Simulation summary

Task: estimate the r²SCAN result for the (100) surface plane of tetragonal AgBe16Sn15As32 (space group P-4).
Answer: surface energy per unit area 0.93 J/m²

Task: estimate the r2SCAN+rVV10 result for the (051) surface plane of orthorhombic Sc7As2Te2 (space group Imm2).
Answer: surface energy per unit area 1.13 J/m²

Task: estimate the r²SCAN result for the (311) surface plane of tetragonal Sc2TiIr5B2 (space group P4/mbm).
Answer: surface energy per unit area 2.32 J/m²

Q: What does r²SCAN give for the (001) surface plane of orthorhombic TaWB2 (space group Amm2)?
A: The surface energy per unit area is 2.99 J/m².

Q: What does r²SCAN give for the (001) surface plane of orthorhombic Ba2Rh2Pb (space group Immm)?
A: The surface energy per unit area is 0.48 J/m².

Task: estimate the r²SCAN result for the (312) surface plane of tetragonal dinickel boride (space group I4/mcm) (ISPIN = 1).
Answer: surface energy per unit area 2.53 J/m²

Q: What does r2SCAN+rVV10 give for the (107) surface plane of tetragonal Eu2Y (space group I4/mmm)?
A: The surface energy per unit area is 0.77 J/m².

Q: What does r2SCAN+rVV10 give for the (111) surface plane of monoclinic CsAg3Te2 (space group C2/m)?
A: The surface energy per unit area is 0.37 J/m².

Q: What does r²SCAN give for the (10-10) surface plane of 14H-silicon carbide (remark: may be polar)?
A: The surface energy per unit area is 3.76 J/m².
Measurements on SiC (hexagonal, P63mc) find a mean surface energy of 3 J/m².

Task: estimate the r²SCAN result for the (11-1) surface plane of monoclinic Zr3Sn4Sb2 (space group C2).
Answer: surface energy per unit area 0.99 J/m²

Task: estimate the r2SCAN+rVV10 result for the (11-1) surface plane of monoclinic Zn2Sn2SbAs3 (space group C2).
Answer: surface energy per unit area 0.74 J/m²

Q: What does r²SCAN give for the (311) surface plane of sulvanite Cu3VS4 (remark: may be polar)?
A: The surface energy per unit area is 0.69 J/m².